Calculated properties

We ran r2SCAN+rVV10 on the reaction SiH3Cl(g) → SiH3* + Cl* (dissociative adsorption; SiH3 goes to the Ge rest atom and Cl to the Ge adatom) at an adatom and the nearest rest atom (bare Ge and bare Ge) on clean Ge(111)-2×2 with adatoms (1.66 nm² cell) and found that its zero-point energy correction to the activation energy from the adsorbed state is 0.00 eV, its zero-point correction to E_TS, with the separated reactants as the zero of energy is 0.02 eV, its ZPE(adsorbed state before reaction) − ZPE(separated reactants) is 0.02 eV and its zero-point correction to ΔE_rxn, from the separated reactants to the product is 0.00 eV.

We ran r2SCAN+rVV10 on the reaction Ta-O-H* + TiCl4 → Ta-O-TiCl3* + HCl (next cycle's ligand exchange; following O-H* + TaCl5 → O-TaCl4* + HCl and then O-TaCl4* + H2O → O-TaCl3(OH)* + HCl and then O-TaCl3(OH)* + H2O → O-TaCl2(OH)2* + HCl and then O-TaCl2(OH)2* + H2O → O-TaCl(OH)3* + HCl and then O-TaCl(OH)3* + H2O → O-Ta(OH)4* + HCl; the grafted Ta is bonded to one O and one OH of the surface) on α-cristobalite SiO2(101) with a single-silanol surface concentration of 4.9 × 10¹⁴ cm⁻² (A_cell = 1.63 nm²) and found that its zero-point energy correction to the activation barrier from the adsorbed state is -0.15 eV, its ΔZPE‡ relative to the separated reactants is -0.11 eV, its change in zero-point energy upon adsorption, before any reaction is 0.03 eV and its vibrational zero-point energy of the separated products relative to the separated reactants is -0.11 eV.

We ran r2SCAN+rVV10 on the reaction O-H* + ZnEt2 → O-ZnEt* + C2H6 (first ligand exchange) on GaN(0001) surface with OH on three out of every four top Ga atoms and H2O on the fourth (in-plane supercell area 1.05 nm²) (remark: other bonds change too; the polar slab has an unscreened field; the saddle covers only a later part of the step) and found that its zero-point contribution to the forward activation energy, from the start of the path is 0.00 eV and its zero-point correction to E_TS, with the separated reactants as the zero of energy is 0.03 eV.

We ran r2SCAN+rVV10 on the etch step *InCl2 + Cl2(g) → *InCl2-Cl + Cl (on 1 As) (Cl2 splitting its Cl-Cl bond; once the site has reacted with 2 Cl2) on clean InAs(110) surface (1.57 nm² slab cell) (remark: the saddle covers only a later part of the step; the saddle may be that of another motion) and found that its zero-point correction to the activation barrier from the adsorbed state is 0.00 eV and its ZPE(TS) − ZPE(separated reactants) is 0.00 eV.